| compound | space group | case | theory | result |
|---|---|---|---|---|
| Zn₄Mg₄S₇Se | Pm, monoclinic | neutral missing S atom (site 7 of 7), 32-atom simulation cell | DFT-HSE06 | computed largest spacing between adjacent energy levels near the Fermi level 2.024 eV; computed electronic gap between occupied and empty levels 2.024 eV |
| Mg4Y5Zn | P4/mmm | (110) surface, 10.3 Å film | DFT-r2SCAN | nearest-neighbor distance averaged over all atoms 3.179 Å; distance between the top and bottom atomic planes of the slab 8.008 Å; closest atom–atom distance 3.006 Å |
| Ga₂Ti₆C | P4/mmm, tetragonal | neutral C self-interstitial, 36-atom simulation cell | DFT-r2SCAN | density of states within about 0.4 eV of the Fermi energy 0.821 states/eV per atom |
| (110)-oriented RhMnZr₂ surface | P4/mmm, tetragonal | d_slab = 11.3 Å | DFT-PBEsol | nearest-neighbor distance averaged over all atoms 2.702 Å; distance between the top and bottom atomic planes of the slab 9.167 Å; closest atom–atom distance 2.633 Å |